Relaxed structures from a DFT study of In on Si's site at the Si core of the Frank partial of vacancy type in SiC (P63mc)

They can include metastable forms and reference structures, such as a clean host or a free molecule. Learned potentials proposed many of the starting structures, and made any amorphous part.

The defect in the dipole's cell (C360InSi359, charge -1), relaxed in r2SCAN:
720
Lattice="15.9459 -19.0004 0.0069 16.0182 19.0004 0.1043 0 0 12.3107" pbc="T T T"
C 14.197 -6.49 0.047
Si 19.515 -8.45 0.052
C 19.486 -6.55 0.078
Si 15.98 -5.887 0.068
Si 21.236 -5.869 0.077
C 16.019 -4.016 0.087
C 21.258 -3.998 0.096
C 10.708 -3.706 0.068
Si 17.793 -3.427 0.111
Si 12.551 -3.336 0.105
C 17.874 -1.552 0.15
C 8.989 2.863 0.119
Si 21.249 3.992 0.147
C 10.69 5.604 0.116
Si 7.121 5.742 0.066
C 16.011 5.932 0.124
C 21.276 5.853 0.107
Si 12.459 6.375 0.12
Si 17.771 6.572 0.116
C 7.141 7.648 0.062
C 12.473 8.253 0.097
C 17.769 8.465 0.091
Si 10.664 8.68 0.086
Si 15.993 9.079 0.091
C 10.671 10.562 0.064
C 12.692 -1.508 0.187
Si 10.981 -0.871 0.236
Si 16.132 -0.93 0.16
Si 21.361 -0.91 0.151
C 16.126 0.937 0.194
Si 14.389 1.553 0.209
Si 19.54 1.554 0.223
C 14.294 3.413 0.164
C 19.493 3.425 0.157
Si 10.733 3.745 0.154
Si 16.033 4.058 0.154
C 11.043 0.918 0.295
C 21.278 0.92 0.303
Si 9.223 1.023 0.399
Si 6.355 0.231 1.223
C 4.491 -0.358 1.344
C 25.257 0.461 1.345
C 7.997 -3.315 1.406
C 2.627 -2.902 1.443
Si 4.456 -2.305 1.417
Si 0.788 0.323 1.423
C 16.782 -16.757 1.468
C 18.621 -14.205 1.519
C 13.231 -14.041 1.499
Si 15.031 -13.486 1.512
Si 20.42 -13.534 1.547
C 15.039 -11.573 1.542
C 9.729 -11.097 1.517
Si 13.29 -10.818 1.535
C 7.939 -8.384 1.501
Si 11.515 -8.147 1.538
C 6.163 -5.672 1.476
Si 7.97 -5.222 1.462
Si 24.229 -1.105 1.539
C 30.891 -0.309 1.536
Si 27.184 0.531 1.478
C 6.35 2.28 1.479
Si 2.664 2.878 1.468
C 20.435 -11.628 1.573
Si 18.645 -11.013 1.562
C 18.826 -9.181 1.584
C 13.262 -8.928 1.554
C 23.94 -8.749 1.601
In 16.829 -8.46 1.567
Si 22.132 -8.311 1.596
C 22.125 -6.439 1.611
C 11.518 -6.263 1.557
C 16.846 -6.335 1.609
Si 18.615 -5.897 1.616
Si 13.346 -5.839 1.592
Si 23.868 -5.713 1.601
C 13.399 -3.982 1.639
C 18.667 -4.025 1.644
C 23.848 -3.891 1.598
Si 20.406 -3.389 1.643
Si 9.818 -3.011 1.61
Si 25.499 -2.978 1.592
C 29.11 -2.935 1.566
C 27.364 2.519 1.561
Si 29.186 3.026 1.574
Si 8.038 3.305 1.632
Si 23.877 3.802 1.577
C 8.032 5.214 1.618
C 23.932 5.648 1.588
Si 25.755 6.006 1.6
Si 9.779 6.096 1.647
Si 20.415 6.51 1.643
C 9.805 7.979 1.629
Si 7.989 8.371 1.606
C 15.125 8.423 1.635
C 20.417 8.393 1.621
Si 23.995 8.726 1.608
Si 13.331 8.941 1.631
Si 18.656 9.079 1.625
C 13.323 10.841 1.608
C 18.641 10.977 1.606
Si 11.514 11.298 1.602
Si 22.201 11.418 1.602
Si 16.858 11.634 1.603
C 11.499 13.213 1.589
C 16.841 13.555 1.582
Si 13.218 14.087 1.58
Si 18.638 14.174 1.575
Si 14.971 16.754 1.553
Si 15.183 -3.406 1.65
C 15.277 -1.541 1.699
C 20.499 -1.531 1.685
Si 13.55 -0.912 1.725
Si 18.734 -0.933 1.695
Si 16.96 1.565 1.733
C 11.679 3.322 1.706
C 16.896 3.442 1.697
C 22.092 3.362 1.691
Si 13.41 3.99 1.697
Si 18.642 4.057 1.692
C 13.373 5.842 1.663
C 18.641 5.934 1.659
Si 15.126 6.537 1.659
C 9.95 -1.179 1.805
C 13.567 0.931 1.758
C 18.698 0.933 1.752
Si 11.828 1.507 1.809
Si 22.167 1.516 1.882
C 8.764 -0.069 2.047
C 7.281 -0.559 2.611
Si 24.477 1.275 2.831
Si 7.18 -2.509 2.9
Si 3.565 0.305 2.916
C 14.038 -16.696 3.003
Si 15.873 -16.098 3.012
C 15.911 -14.178 3.048
Si 12.382 -13.298 3.043
Si 8.844 -7.847 3.039
C 8.83 -5.947 3.018
Si 5.312 -4.946 3.006
C 5.344 -3.003 2.966
C 1.717 -0.327 2.952
C 28.057 -0.272 3.039
C 3.586 2.234 2.999
Si 5.406 2.903 3.029
Si 17.712 -13.553 3.061
C 17.716 -11.639 3.093
C 12.381 -11.385 3.071
Si 15.921 -10.983 3.116
Si 21.276 -10.89 3.121
Si 10.638 -10.566 3.06
C 21.298 -8.999 3.15
C 10.591 -8.674 3.071
Si 19.514 -8.45 3.124
Si 14.157 -8.379 3.134
Si 24.806 -8.042 3.142
C 14.196 -6.489 3.133
C 19.487 -6.549 3.146
C 24.805 -6.17 3.139
Si 10.662 -5.571 3.095
Si 26.523 -5.27 3.135
C 10.708 -3.706 3.146
Si 22.993 -3.318 3.137
C 26.495 -3.339 3.128
Si 28.158 -2.334 3.1
C 23.158 -1.42 3.111
Si 29.959 0.355 3.071
C 24.696 3.093 3.095
Si 26.543 3.325 3.111
C 5.389 4.858 3.084
C 26.6 5.247 3.135
Si 7.121 5.742 3.145
Si 23.075 6.332 3.139
C 7.141 7.648 3.144
C 23.075 8.206 3.145
C 10.671 10.562 3.144
C 21.301 10.849 3.143
C 15.975 10.982 3.147
Si 14.176 11.552 3.142
Si 19.537 11.588 3.141
C 14.148 13.493 3.122
C 19.527 13.507 3.119
Si 15.929 14.188 3.117
C 15.903 16.116 3.095
Si 17.727 16.75 3.083
Si 15.98 -5.887 3.151
Si 21.236 -5.869 3.152
C 16.019 -4.018 3.203
C 21.258 -3.998 3.173
Si 17.794 -3.427 3.19
Si 12.551 -3.336 3.182
C 17.874 -1.553 3.231
Si 16.132 -0.93 3.242
Si 21.361 -0.911 3.23
C 8.989 2.862 3.198
C 14.294 3.413 3.241
C 19.493 3.425 3.235
Si 10.733 3.745 3.232
Si 21.249 3.992 3.225
Si 16.033 4.058 3.232
C 10.69 5.604 3.195
C 16.011 5.932 3.202
C 21.276 5.853 3.184
Si 12.459 6.375 3.198
Si 17.771 6.572 3.193
C 12.473 8.253 3.175
C 17.769 8.465 3.169
Si 10.664 8.68 3.165
Si 21.321 8.958 3.155
Si 15.993 9.079 3.169
C 15.816 -9.154 3.295
C 12.692 -1.508 3.266
Si 10.981 -0.871 3.314
C 16.126 0.936 3.273
Si 14.39 1.553 3.287
Si 19.54 1.553 3.301
C 11.043 0.918 3.373
C 21.278 0.919 3.383
Si 9.223 1.023 3.477
Si 6.355 0.231 4.301
C 4.491 -0.358 4.421
C 25.256 0.46 4.423
C 16.782 -16.758 4.545
Si 7.969 -5.222 4.539
C 7.997 -3.315 4.484
C 2.627 -2.902 4.52
Si 4.456 -2.305 4.494
Si 0.788 0.322 4.501
Si 2.663 2.877 4.545
C 18.618 -14.204 4.597
C 13.224 -14.051 4.578
Si 15.024 -13.504 4.599
Si 20.406 -13.52 4.624
C 15.024 -11.61 4.642
C 9.727 -11.097 4.595
Si 18.605 -10.993 4.635
Si 13.28 -10.825 4.62
C 7.938 -8.383 4.578
Si 11.495 -8.147 4.626
C 11.514 -6.262 4.637
C 6.162 -5.672 4.553
C 29.11 -2.935 4.643
Si 24.228 -1.105 4.617
C 30.891 -0.309 4.613
Si 27.182 0.529 4.555
C 6.35 2.279 4.558
C 27.361 2.516 4.639
Si 14.971 16.754 4.631
C 20.405 -11.591 4.65
C 18.597 -9.095 4.655
C 13.22 -8.93 4.654
C 23.943 -8.747 4.686
Si 16.805 -8.47 4.679
Si 22.138 -8.308 4.681
C 16.839 -6.568 4.681
C 22.124 -6.437 4.69
Si 18.607 -5.945 4.686
Si 13.34 -5.833 4.669
Si 23.868 -5.712 4.679
C 18.646 -4.064 4.719
C 13.395 -3.979 4.72
C 23.848 -3.891 4.677
Si 15.177 -3.4 4.737
Si 20.395 -3.406 4.719
Si 9.817 -3.01 4.687
Si 25.499 -2.977 4.671
Si 29.183 3.021 4.651
Si 8.038 3.306 4.711
Si 23.877 3.801 4.655
C 8.032 5.215 4.697
C 23.931 5.648 4.666
C 13.373 5.842 4.741
C 18.641 5.934 4.736
Si 25.754 6.005 4.678
Si 9.779 6.096 4.725
Si 15.126 6.537 4.736
Si 20.415 6.51 4.721
C 9.804 7.979 4.707
Si 7.988 8.373 4.684
C 15.126 8.423 4.712
C 20.417 8.393 4.698
Si 23.993 8.727 4.685
Si 13.332 8.941 4.709
Si 18.656 9.079 4.702
C 13.323 10.841 4.686
C 18.641 10.977 4.683
Si 11.515 11.298 4.68
Si 22.199 11.418 4.679
Si 16.858 11.634 4.681
C 11.499 13.213 4.667
C 16.841 13.555 4.66
Si 13.218 14.087 4.658
Si 18.638 14.174 4.653
C 15.274 -1.538 4.783
C 20.491 -1.542 4.761
Si 13.548 -0.91 4.804
Si 18.732 -0.934 4.773
C 13.567 0.932 4.836
C 18.697 0.932 4.831
Si 16.96 1.565 4.811
C 11.679 3.322 4.784
C 16.897 3.442 4.774
C 22.092 3.361 4.769
Si 13.41 3.99 4.775
Si 18.642 4.057 4.769
C 9.949 -1.179 4.882
Si 11.827 1.508 4.887
Si 22.167 1.516 4.961
C 8.764 -0.069 5.125
C 7.281 -0.56 5.69
Si 24.476 1.274 5.909
C 5.344 -3.003 6.044
Si 7.179 -2.509 5.978
C 1.717 -0.328 6.03
Si 3.565 0.305 5.994
C 14.038 -16.698 6.081
Si 15.874 -16.104 6.092
C 15.913 -14.187 6.127
Si 17.711 -13.557 6.138
Si 12.378 -13.301 6.121
Si 10.631 -10.567 6.139
Si 8.836 -7.847 6.12
C 8.827 -5.947 6.097
Si 5.311 -4.946 6.084
C 28.057 -0.273 6.117
Si 29.959 0.353 6.149
C 3.586 2.235 6.076
Si 5.404 2.907 6.104
C 17.715 -11.64 6.17
C 12.372 -11.39 6.151
Si 15.934 -10.974 6.167
Si 21.265 -10.885 6.198
C 15.928 -9.078 6.214
C 21.257 -8.996 6.208
C 10.576 -8.675 6.154
Si 14.168 -8.37 6.183
Si 19.472 -8.437 6.2
Si 24.807 -8.041 6.221
C 14.193 -6.488 6.208
C 19.482 -6.547 6.227
C 24.805 -6.17 6.217
Si 15.981 -5.931 6.222
Si 21.235 -5.868 6.23
Si 10.659 -5.57 6.173
Si 26.523 -5.269 6.213
C 10.705 -3.705 6.224
Si 22.99 -3.319 6.214
C 26.495 -3.339 6.206
Si 28.158 -2.335 6.178
C 23.155 -1.421 6.188
C 24.695 3.092 6.172
Si 26.541 3.323 6.188
C 5.384 4.869 6.157
C 26.597 5.244 6.213
Si 7.118 5.746 6.221
Si 23.074 6.332 6.216
C 7.131 7.653 6.22
C 23.074 8.206 6.222
C 17.769 8.465 6.246
Si 10.664 8.681 6.243
Si 21.32 8.959 6.233
Si 15.993 9.079 6.246
C 10.672 10.563 6.223
C 21.299 10.849 6.22
C 15.976 10.982 6.224
Si 14.177 11.552 6.22
Si 19.536 11.588 6.218
C 14.149 13.494 6.2
C 19.527 13.508 6.196
Si 15.929 14.188 6.195
C 15.903 16.116 6.172
Si 17.727 16.75 6.161
C 16.028 -4.055 6.262
C 21.254 -3.999 6.25
Si 17.793 -3.439 6.265
Si 12.547 -3.335 6.26
C 17.873 -1.562 6.307
C 12.689 -1.508 6.344
Si 16.133 -0.93 6.32
Si 21.358 -0.915 6.307
C 8.989 2.863 6.276
C 14.295 3.412 6.319
C 19.493 3.424 6.313
Si 10.734 3.745 6.31
Si 21.249 3.992 6.303
Si 16.033 4.058 6.309
C 10.691 5.604 6.273
C 16.011 5.932 6.279
C 21.275 5.853 6.262
Si 12.459 6.375 6.275
Si 17.771 6.573 6.271
C 12.472 8.253 6.253
Si 10.979 -0.87 6.392
C 16.127 0.936 6.351
Si 14.39 1.552 6.364
Si 19.54 1.553 6.379
C 11.042 0.919 6.451
C 21.276 0.916 6.46
Si 9.222 1.024 6.555
Si 6.354 0.231 7.378
C 4.491 -0.358 7.499
C 25.256 0.459 7.5
C 16.783 -16.762 7.623
C 6.161 -5.672 7.631
Si 7.967 -5.221 7.617
C 7.995 -3.315 7.562
C 2.627 -2.902 7.598
Si 4.456 -2.305 7.572
Si 0.789 0.32 7.579
Si 27.183 0.529 7.633
C 6.349 2.284 7.634
Si 2.663 2.877 7.623
C 18.617 -14.204 7.674
C 13.229 -14.045 7.654
Si 15.029 -13.495 7.666
Si 20.405 -13.518 7.702
C 15.034 -11.581 7.697
C 20.402 -11.589 7.729
C 9.722 -11.099 7.673
Si 18.604 -10.996 7.716
Si 13.279 -10.826 7.69
C 18.599 -9.096 7.736
C 13.249 -8.933 7.709
Si 16.823 -8.461 7.731
C 7.93 -8.383 7.656
Si 11.502 -8.147 7.693
C 11.515 -6.263 7.712
Si 13.339 -5.833 7.747
Si 25.498 -2.978 7.748
C 29.111 -2.935 7.721
Si 24.227 -1.106 7.694
C 30.891 -0.31 7.691
C 27.362 2.517 7.717
Si 29.185 3.023 7.729
Si 23.876 3.8 7.733
C 23.929 5.647 7.743
C 11.5 13.214 7.744
C 16.841 13.556 7.737
Si 13.218 14.087 7.736
Si 18.638 14.174 7.731
Si 14.971 16.753 7.709
C 23.93 -8.747 7.756
Si 22.119 -8.307 7.751
C 16.843 -6.566 7.76
C 22.121 -6.437 7.766
Si 18.609 -5.94 7.77
Si 23.866 -5.712 7.756
C 18.646 -4.063 7.799
C 13.395 -3.98 7.794
C 23.845 -3.891 7.753
Si 15.182 -3.417 7.806
Si 20.395 -3.407 7.798
Si 9.815 -3.01 7.765
C 20.491 -1.544 7.84
Si 8.038 3.308 7.787
C 22.091 3.36 7.846
Si 18.642 4.058 7.847
C 8.031 5.217 7.774
C 13.373 5.842 7.819
C 18.641 5.934 7.814
Si 25.751 6.003 7.756
Si 9.778 6.097 7.802
Si 15.127 6.537 7.814
Si 20.415 6.511 7.799
C 9.801 7.981 7.784
Si 7.984 8.374 7.761
C 15.126 8.423 7.79
C 20.417 8.393 7.777
Si 23.99 8.727 7.763
Si 13.332 8.941 7.787
Si 18.656 9.079 7.78
C 13.325 10.841 7.763
C 18.641 10.977 7.761
Si 11.517 11.298 7.757
Si 22.196 11.418 7.757
Si 16.859 11.634 7.759
C 15.277 -1.55 7.854
Si 13.55 -0.914 7.88
Si 18.731 -0.938 7.85
C 13.568 0.929 7.913
C 18.697 0.93 7.908
Si 16.961 1.566 7.888
C 11.68 3.321 7.861
C 16.897 3.443 7.852
Si 13.411 3.99 7.853
C 9.947 -1.178 7.96
Si 11.828 1.506 7.964
Si 22.166 1.514 8.037
C 8.762 -0.068 8.202
C 7.28 -0.559 8.767
Si 24.476 1.274 8.986
C 5.344 -3.002 9.122
Si 7.179 -2.509 9.056
C 1.717 -0.328 9.108
Si 3.565 0.305 9.072
C 14.038 -16.698 9.158
Si 15.873 -16.104 9.166
C 15.913 -14.187 9.197
Si 17.711 -13.557 9.217
Si 12.378 -13.301 9.197
C 17.715 -11.64 9.248
C 12.372 -11.39 9.221
Si 15.934 -10.975 9.237
Si 10.631 -10.567 9.213
C 15.927 -9.078 9.233
C 10.576 -8.675 9.219
Si 8.836 -7.847 9.192
C 8.828 -5.947 9.173
Si 5.311 -4.946 9.162
C 28.057 -0.273 9.194
Si 29.959 0.353 9.227
C 3.586 2.235 9.154
Si 5.404 2.908 9.181
C 24.695 3.092 9.25
C 5.384 4.869 9.234
Si 17.727 16.75 9.239
Si 21.265 -10.885 9.278
C 21.257 -8.996 9.284
Si 14.168 -8.37 9.251
Si 19.471 -8.437 9.286
Si 24.807 -8.041 9.293
C 14.193 -6.488 9.282
C 19.482 -6.547 9.307
C 24.805 -6.169 9.293
Si 15.981 -5.931 9.306
Si 21.235 -5.868 9.309
Si 10.659 -5.57 9.25
Si 26.523 -5.269 9.289
C 16.028 -4.055 9.338
C 21.253 -4 9.329
C 10.705 -3.705 9.3
Si 17.793 -3.439 9.346
Si 12.547 -3.335 9.337
Si 22.99 -3.319 9.292
C 26.495 -3.339 9.283
Si 28.158 -2.335 9.255
C 23.155 -1.421 9.266
Si 26.541 3.323 9.266
C 26.597 5.244 9.29
C 10.691 5.604 9.349
Si 7.118 5.746 9.299
C 21.275 5.853 9.34
Si 23.074 6.332 9.294
Si 17.771 6.573 9.349
C 7.131 7.653 9.297
C 23.074 8.206 9.301
C 12.472 8.253 9.329
C 17.769 8.465 9.324
Si 10.664 8.681 9.319
Si 21.32 8.959 9.312
Si 15.993 9.079 9.324
C 10.672 10.563 9.296
C 21.299 10.849 9.299
C 15.976 10.982 9.302
Si 14.177 11.552 9.298
Si 19.536 11.588 9.297
C 14.149 13.493 9.278
C 19.526 13.508 9.274
Si 15.929 14.188 9.273
C 15.903 16.116 9.25
C 17.873 -1.562 9.385
C 12.689 -1.508 9.42
Si 16.133 -0.929 9.392
Si 21.358 -0.915 9.385
C 16.127 0.937 9.426
Si 14.39 1.552 9.442
C 8.989 2.864 9.352
C 14.295 3.412 9.396
C 19.493 3.424 9.39
Si 10.734 3.745 9.387
Si 21.249 3.992 9.38
Si 16.033 4.058 9.387
C 16.011 5.932 9.357
Si 12.459 6.375 9.352
Si 10.979 -0.87 9.469
C 11.042 0.919 9.528
C 21.276 0.916 9.537
Si 19.54 1.553 9.456
Si 9.222 1.024 9.632
Si 6.355 0.231 10.455
C 7.997 -3.315 10.639
Si 4.456 -2.305 10.65
C 4.491 -0.358 10.577
C 25.256 0.459 10.578
C 16.782 -16.758 10.701
C 13.224 -14.051 10.731
Si 15.024 -13.504 10.734
C 7.938 -8.383 10.734
C 6.162 -5.672 10.709
Si 7.969 -5.222 10.695
C 2.627 -2.902 10.676
Si 0.788 0.322 10.657
Si 27.183 0.529 10.711
C 6.35 2.28 10.71
Si 2.663 2.877 10.701
C 18.618 -14.204 10.751
Si 20.406 -13.52 10.781
C 15.024 -11.61 10.751
C 20.405 -11.591 10.807
C 9.727 -11.097 10.751
Si 18.604 -10.994 10.798
Si 13.279 -10.825 10.761
C 18.596 -9.096 10.818
C 13.219 -8.93 10.764
C 23.944 -8.747 10.826
Si 16.804 -8.471 10.781
Si 22.138 -8.308 10.821
Si 11.494 -8.147 10.76
C 16.839 -6.569 10.841
C 22.124 -6.438 10.843
C 11.514 -6.263 10.787
Si 13.34 -5.833 10.826
Si 23.868 -5.712 10.833
C 23.848 -3.891 10.83
Si 9.817 -3.011 10.843
Si 25.499 -2.978 10.825
C 29.11 -2.935 10.799
Si 24.228 -1.105 10.772
C 30.891 -0.309 10.769
C 27.361 2.515 10.794
Si 29.183 3.021 10.807
Si 23.877 3.802 10.81
C 8.033 5.215 10.849
C 23.931 5.648 10.821
Si 25.754 6.005 10.834
Si 7.989 8.373 10.837
Si 23.993 8.727 10.841
C 13.323 10.841 10.84
C 18.641 10.977 10.84
Si 11.515 11.298 10.834
Si 22.199 11.418 10.835
Si 16.858 11.634 10.837
C 11.499 13.213 10.822
C 16.841 13.555 10.815
Si 13.218 14.087 10.813
Si 18.638 14.174 10.809
Si 14.971 16.754 10.786
Si 18.607 -5.946 10.855
C 18.646 -4.064 10.879
C 13.395 -3.979 10.869
Si 15.177 -3.399 10.874
Si 20.395 -3.407 10.878
C 15.274 -1.536 10.925
C 20.491 -1.543 10.918
Si 18.732 -0.934 10.927
Si 8.038 3.306 10.864
C 11.679 3.322 10.938
C 16.897 3.442 10.929
C 22.092 3.362 10.923
Si 13.41 3.99 10.93
Si 18.642 4.057 10.924
C 13.373 5.842 10.896
C 18.641 5.934 10.891
Si 9.779 6.096 10.879
Si 15.126 6.537 10.892
Si 20.415 6.51 10.877
C 9.805 7.98 10.86
C 15.126 8.423 10.867
C 20.417 8.393 10.855
Si 13.332 8.941 10.864
Si 18.656 9.079 10.858
C 9.949 -1.179 11.037
Si 13.548 -0.91 10.956
C 13.567 0.932 10.99
C 18.697 0.932 10.984
Si 11.827 1.508 11.041
Si 16.96 1.565 10.965
Si 22.167 1.516 11.114
C 8.763 -0.069 11.28
C 7.281 -0.559 11.844
C 15.811 -9.157 12.148
Si 7.18 -2.509 12.133
Si 3.565 0.305 12.149
Si 24.477 1.275 12.064
C 14.038 -16.696 12.236
Si 15.873 -16.098 12.245
Si 5.312 -4.946 12.24
C 5.344 -3.003 12.2
C 1.717 -0.327 12.186
C 3.586 2.234 12.231
C 15.911 -14.178 12.277
Si 17.712 -13.553 12.294
Si 12.382 -13.298 12.275
C 17.716 -11.639 12.326
C 12.381 -11.385 12.302
Si 15.919 -10.987 12.288
Si 10.638 -10.566 12.292
C 21.298 -9 12.342
C 10.591 -8.674 12.303
Si 14.154 -8.379 12.299
Si 8.844 -7.847 12.273
C 8.83 -5.947 12.251
Si 10.662 -5.571 12.328
Si 28.158 -2.334 12.333
C 23.157 -1.42 12.343
C 28.057 -0.272 12.272
Si 29.959 0.355 12.305
Si 5.406 2.903 12.257
C 24.696 3.093 12.327
Si 26.543 3.325 12.344
C 5.39 4.858 12.307
C 15.903 16.116 12.328
Si 17.727 16.75 12.316
Si 21.276 -10.89 12.355
Si 24.806 -8.042 12.372
C 24.805 -6.17 12.371
Si 26.523 -5.27 12.367
Si 22.993 -3.318 12.369
C 26.495 -3.339 12.361
C 26.6 5.247 12.368
Si 23.075 6.332 12.372
C 23.075 8.206 12.379
Si 21.321 8.958 12.389
C 21.301 10.849 12.376
C 15.975 10.982 12.38
Si 14.176 11.552 12.375
Si 19.537 11.588 12.374
C 14.148 13.493 12.355
C 19.527 13.507 12.352
Si 15.929 14.188 12.35
